InRh5S8 [F-43m, #216], temp. 600 K by DFT (r2SCAN) => median free path (heat carriers) 12 nm, median speed (heat carriers) 2.4 km/s, median lifetime (heat carriers) 3.8 ps
CuRhSnSe4 [Imma, #74], temp. 300 K by DFT (r2SCAN) => median free path (heat carriers) 92 nm, median speed (heat carriers) 2.2 km/s, median lifetime (heat carriers) 36 ps
LaInO3 [P63cm], at 300 K by DFT (r2SCAN) => median free path (heat carriers) 150 nm, median speed (heat carriers) 2.8 km/s, median lifetime (heat carriers) 48 ps
Ca2Ag3RuO6 [C2/m], at 600 K by DFT (r2SCAN) => median free path (heat carriers) 5.5 nm, median speed (heat carriers) 2.7 km/s, median lifetime (heat carriers) 2.0 ps
rhombohedral chromium tribromide, temp. 600 K by r2SCAN+U+rVV10 => median free path (heat carriers) 12 nm, median speed (heat carriers) 1.8 km/s, median lifetime (heat carriers) 6.3 ps
ZrCl3 (zirconium trichloride) [C2/m, #12], temp. 600 K by r2SCAN+rVV10 => median free path (heat carriers) 11 nm, median speed (heat carriers) 2.1 km/s, median lifetime (heat carriers) 4.5 ps
ZnSe (zinc selenide) [R3m, #160], temp. 300 K by DFT (r2SCAN) => median free path (heat carriers) 120 nm, median speed (heat carriers) 2.2 km/s, median lifetime (heat carriers) 44 ps
CuMgO2 [I41/amd, #141], temp. 600 K by DFT (r2SCAN) => median free path (heat carriers) 43 nm, median speed (heat carriers) 3.8 km/s, median lifetime (heat carriers) 7.0 ps
Cs2P2S6 [Immm, #71], temp. 300 K by r2SCAN+rVV10 => median free path (heat carriers) 8.9 nm, median speed (heat carriers) 1.7 km/s, median lifetime (heat carriers) 4.7 ps
Dy2Cu(SO4)2(TeO3)2 [P-1, #2], temp. 300 K by DFT (r2SCAN) => median free path (heat carriers) 21 nm, median speed (heat carriers) 2.4 km/s, median lifetime (heat carriers) 8.2 ps
Ca2P2S6 [P21/c, #14], temp. 600 K by DFT (r2SCAN) => median free path (heat carriers) 7.4 nm, median speed (heat carriers) 2.7 km/s, median lifetime (heat carriers) 2.6 ps
BaGeV2O8 [P-3, #147], temp. 300 K by DFT (r2SCAN) => median free path (heat carriers) 4.4 nm, median speed (heat carriers) 2.4 km/s, median lifetime (heat carriers) 2.7 ps
CrUO4 (chromium uranate) [Pbcn, #60], temp. 600 K by r2SCAN+U => median free path (heat carriers) 27 nm, median speed (heat carriers) 2.5 km/s, median lifetime (heat carriers) 9.7 ps
RbCdBr3 (rubidium cadmium bromide) [Pnma, #62], temp. 300 K by r2SCAN+rVV10 => median free path (heat carriers) 8.3 nm, median speed (heat carriers) 1.3 km/s, median lifetime (heat carriers) 5.8 ps
CoTi2O2(PO4)2 [P21/c], at 600 K by r2SCAN+U => median free path (heat carriers) 9.6 nm, median speed (heat carriers) 3.5 km/s, median lifetime (heat carriers) 2.7 ps
PdSnS [Pca21, #29], temp. 300 K by DFT (r2SCAN) => median free path (heat carriers) 120 nm, median speed (heat carriers) 2.4 km/s, median lifetime (heat carriers) 40 ps